{"formula": "hydroxylated m-HfO2(-111) with 2.3 terminal OH, 2.3 bridging OH and 2.3 H2O per nm²", "case": "surface Hf atom (bonded to 6 O, and to O of the adsorbate; 1.9 Å below the adsorbate-free surface's top heavy atom) beside reacted acetylacetone (enol) (split into C5H7O2 (on Hf) and H (on O)), adsorbed at an areal density of 0.76/nm²", "xc": "HSE06 ΔSCF on r2SCAN+rVV10 geometries", "remark": "its lab check passed, but had no case like this; its calibration, in a metal, may not carry over; other products may be lower; less sure for a transition metal in a compound", "core-level Hf 4f7/2 binding energy (from the vacuum level of the adsorbate-free surface, calibrated to one measured line) [eV]": 21.15}